Calculated properties

We ran r2SCAN meta-GGA on orthorhombic YFeAl in Imma and found that its density is 5.09 g cm⁻³, its energy relative to the most stable decomposition products is 50 meV atom⁻¹, its atomisation energy per atom is 4.40 eV atom⁻¹ and its density of states at the Fermi energy is 0.55 per eV per atom.
We ran r2SCAN meta-GGA on tetragonal MnHfTi4N5 in P4/nmm and found that its calculated bandgap energy is 0.00 eV.
When rhombohedral Ta5AuC4 in R-3m is calculated with r2SCAN meta-GGA, the V/N is 12.6 Å³ per atom.
We ran r2SCAN meta-GGA on the (001) face of orthorhombic Cs2Mn3S4 in Ibam (alternate slab termination) (remark: may be polar) and found that its surface energy σ is 0.93 J/m2.